Simulation summary

Cu(hfac)(vtms) adsorbed on Al-terminated θ-CuAl2(001) precovered with 15.9 Al per nm², 1.83 nm² cell, hfac: hexafluoroacetylacetonate, vtms: vinyltrimethylsilane, SiC5H12 by optB88-vdW//rev-vdW-DF2 (remark: the same calculation in rev-vdW-DF2 missed its lab check on clean surfaces; the surface itself rearranges; a bond is so stretched that an adsorbate may be little more than its pieces; an adsorbed state may be short-lived; it may split as it lands) => adsorption energy E_ads (negative = bound) -3.26 eV, change in E_ads with respect to the pristine surface (positive = less strongly bound) 0.42 eV
CoCp(CO)2 adsorbed on fluorinated monoclinic HfO2(-111), with 18.3 F per nm², coverage 0.76 × 10¹⁴ cm⁻², molecular state by rev-vdW-DF2//r2SCAN+rVV10 (remark: not checked against measurements; the surface is metastable, as it has a lower form; a bond of the surface opens) => adsorption energy (negative if bound) -0.69 eV
C2H2 adsorbed on the hydroxylated anatase TiO2 (001) surface (4.7 terminal OH nm⁻²), coverage 0.78 × 10¹⁴ cm⁻², molecular state by rev-vdW-DF2//r2SCAN+rVV10 (remark: not checked against measurements; the real surface's reconstruction is left out) => adsorption energy (negative if bound) -0.32 eV
SiMe3Cl adsorbed on bare AlN(10-10), coverage 1.08 per nm², intact by RPBE-D3//r2SCAN+rVV10 (remark: not checked against measurements; at best metastable, as a reacted form is lower in r2SCAN+rVV10) => adsorption energy (negative if bound) -0.98 eV
trifluoroacetylacetone (enol) adsorbed on α-quartz SiO2(0001) with 9.7 geminal silanols per nm², coverage 0.70 per nm², intact by HSE06-D3//r2SCAN+rVV10 (remark: the same calculation in r2SCAN+rVV10 missed its lab check) => adsorption energy (negative if bound) -0.59 eV
SiH3OCH(CH2N(CH3)2)(CH3) adsorbed on the mixed Ni/Si-terminated NiSi(111) surface by optB88-vdW//rev-vdW-DF2 (remark: the same calculation in rev-vdW-DF2 missed its lab check; some starts fell apart, so it may be short-lived) => adsorption energy E_ads (negative = bound) -1.23 eV, formation energy relative to CH4(g), NH3(g), H2O(g), SiH4(g) and H2(g) 2.50 eV
CH2CHCCH adsorbate on Cu(111) by rev-vdW-DF2 (remark: this method missed its lab check) => adsorption energy E_ads (negative = bound) -1.43 eV, energy of formation from CH4(g) and H2(g) 5.47 eV
RuCp2 adsorbed on Si(111), with one Cl on each top Si atom, coverage 0.87 × 10¹⁴ cm⁻², molecular state by rev-vdW-DF2//r2SCAN+rVV10 (remark: not checked against measurements; the gap nearly closes, so it's sensitive to the cell and method) => adsorption energy (negative if bound) -0.41 eV
CH3CH2CH3 on N-terminated ε-TaN(10-11) by rev-vdW-DF2 (remark: this method missed its lab check) => adsorption energy E_ads (negative = bound) -0.69 eV, energy of formation from CH4(g) and H2(g) 0.65 eV
adsorbed SiH4 on unpassivated Ge(100) with a p(2×2) buckled-dimer reconstruction, coverage 0.78 × 10¹⁴ cm⁻², molecular state by rev-vdW-DF2//r2SCAN+rVV10 (remark: the same calculation in r2SCAN+rVV10 missed its lab check) => adsorption energy (negative if bound) -0.28 eV
CH3CHO adsorbate on Ir(111) by RPBE//rev-vdW-DF2 (remark: the same calculation in rev-vdW-DF2 missed its lab check) => adsorption energy E_ads (negative = bound) 0.11 eV, E_f [CH4(g)/H2O(g)/H2(g) reference] 2.81 eV
TiCl4 on a Si0.5Ge0.5(100) slab with Si-bound OH and Ge-bound H on each dimer, on alternating sides of the row, coverage 0.82 × 10¹⁴ cm⁻², molecular state by ωB97M-V//r2SCAN+rVV10 (remark: not checked against measurements; one random arrangement of the alloy) => adsorption energy (negative if bound) -0.96 eV
TaCl4 adsorbed on the Al-terminated Al3Ta(110) surface by RPBE//rev-vdW-DF2 (remark: the same calculation in rev-vdW-DF2 missed its lab check; the program warned about an electronic state) => adsorption energy E_ads (negative = bound) -1.90 eV, formation energy referenced to solid Ta and gas-phase HCl and H2 -4.28 eV
SiH2I2 on Si-terminated RhSi(011) (MnP prototype, axes b < a < c) by optB88-vdW//rev-vdW-DF2 (remark: the same calculation in rev-vdW-DF2 missed its lab check; some starts fell apart, so it may be short-lived) => adsorption energy E_ads (negative = bound) -0.83 eV, E_f [HI(g)/SiH4(g)/H2(g) reference] -2.19 eV
HBr on hydroxylated monoclinic ZrO2(-111) with 4.5 bridging OH per nm², coverage 0.75 × 10¹⁴ cm⁻², molecular state by RPA+rSE@PBEsol//r2SCAN+rVV10 (remark: not checked against measurements; at best metastable, as a reacted form is lower in r2SCAN+rVV10) => adsorption energy (negative if bound) -0.44 eV
Al(hfac)(CH3)2 adsorbed on Ru(0001), hfac: hexafluoroacetylacetonate by RPBE//rev-vdW-DF2 (remark: the same calculation in rev-vdW-DF2 missed its lab check; some starts fell apart, so it may be short-lived) => adsorption energy E_ads (negative = bound) 0.16 eV, reaction energy of formation from solid aluminum and the gases CH4, H2O, HF and H2 11.21 eV
COS adsorbed on a bare NiAl(110) slab, coverage 1.08 × 10¹⁴ cm⁻², molecular state by r2SCAN+rVV10 (remark: this method missed its lab check; at best metastable, as a reacted form is lower in r2SCAN+rVV10) => adsorption energy (negative if bound) -1.20 eV
H2 adsorbed on the Si-terminated NiSi2(111) surface by optB88-vdW//rev-vdW-DF2 (remark: the same calculation in rev-vdW-DF2 missed its lab check) => adsorption energy E_ads (negative = bound) -0.06 eV
SiCl4 adsorbed on a bare InP(110) slab, coverage 0.68 × 10¹⁴ cm⁻², molecular state by r2SCAN+rVV10 (remark: this method missed its lab check; at best metastable, as a reacted form is lower in r2SCAN+rVV10) => adsorption energy (negative if bound) -0.53 eV
C2H2 on an amorphous Al2O3 film surface with [OH] = 7.2 nm⁻², coverage 0.90 × 10¹⁴ cm⁻², molecular state by ωB97M-V//r2SCAN+rVV10 (remark: not checked against measurements; one small patch, and a learned potential made the glass; the surface is metastable, as it has a lower form; at best metastable, as a reacted form is lower in r2SCAN+rVV10) => adsorption energy (negative if bound) -0.49 eV
CH3 adsorbed on Al/Rh-terminated RhAl(110) by optB88-vdW//rev-vdW-DF2 (remark: the same calculation in rev-vdW-DF2 missed its lab check) => adsorption energy E_ads (negative = bound) -1.83 eV, energy of formation from CH4(g) and H2(g) 0.58 eV
SiHCl3 adsorbed on bare W(110), coverage 0.88 per nm², intact by rev-vdW-DF2 (remark: the same calculation in r2SCAN+rVV10 missed its lab check; at best metastable, as a reacted form is lower in r2SCAN+rVV10) => adsorption energy (negative if bound) -0.56 eV
MeCHO adsorbed on amorphous Si2N2O with 1.7 NH2, 3.4 OH and 3.4 NH per nm², coverage 0.85 per nm², intact by RPBE-D3//r2SCAN+rVV10 (remark: not checked against measurements; one small patch, and a learned potential made the glass; the surface is metastable, as it has a lower form; at best metastable, as a reacted form is lower in r2SCAN+rVV10) => adsorption energy (negative if bound) -0.88 eV
Pt(MeCp)Me3 adsorbed on fluorinated β-Ga2O3(010), with 2.9 terminal F and 8.7 bridging F per nm², coverage 0.73 × 10¹⁴ cm⁻², molecular state by ωB97M-V//r2SCAN+rVV10 (remark: not checked against measurements; the surface is metastable, as it has a lower form; a bond of the surface opens) => adsorption energy (negative if bound) -1.33 eV
MeOH adsorbed on hydroxylated bixbyite Y2O3(111), with 3.1 bridging OH per nm², coverage 0.52 per nm², intact by ωB97M-V//r2SCAN+rVV10 (remark: not checked against measurements; a bond of the surface opens) => adsorption energy (negative if bound) -1.08 eV
Al(CH3)2Cl adsorbed on Rh(111) by rev-vdW-DF2 (remark: this method missed its lab check; some starts fell apart, so it may be short-lived) => adsorption energy E_ads (negative = bound) -1.97 eV, ΔE_form (ref. Al(s), CH4(g), HCl(g), H2(g)) -1.83 eV
N2 on β-Si3N4(0001) with surface coverages of 6.0 NH2/nm² and 6.0 NH/nm², coverage 0.67 × 10¹⁴ cm⁻², molecular state by rev-vdW-DF2//r2SCAN+rVV10 (remark: not checked against measurements) => adsorption energy (negative if bound) -0.11 eV
CO2 on 4H-SiC(0001) terminated by one H atom per surface Si atom, coverage 1.02 × 10¹⁴ cm⁻², molecular state by r2SCAN+rVV10 (remark: not checked against measurements) => adsorption energy (negative if bound) -0.13 eV
HCl adsorbed on a bare GaAs(110) slab, coverage 0.74 × 10¹⁴ cm⁻², molecular state by RPA+rSE@PBEsol//r2SCAN+rVV10 (remark: not checked against measurements; at best metastable, as a reacted form is lower in r2SCAN+rVV10) => adsorption energy (negative if bound) -0.29 eV
SiCl4 adsorbate on Co(0001) by RPBE//rev-vdW-DF2 (remark: the same calculation in rev-vdW-DF2 missed its lab check) => adsorption energy E_ads (negative = bound) 0.33 eV, E_f [HCl(g)/SiH4(g)/H2(g) reference] -2.42 eV
MoOF adsorbate on Mo(110) by r2SCAN+rVV10//rev-vdW-DF2 (remark: the same calculation in rev-vdW-DF2 missed its lab check) => adsorption energy E_ads (negative = bound) -5.58 eV, ΔE_form (ref. Mo(s), HF(g), H2O(g), H2(g)) -2.18 eV
Al(CH2CHCH2)Cl2 adsorbed on the Al/Ir-terminated IrAl(110) surface by RPBE//rev-vdW-DF2 (remark: the same calculation in rev-vdW-DF2 missed its lab check) => adsorption energy E_ads (negative = bound) -1.41 eV, ΔE_form (ref. Al(s), CH4(g), HCl(g), H2(g)) 0.23 eV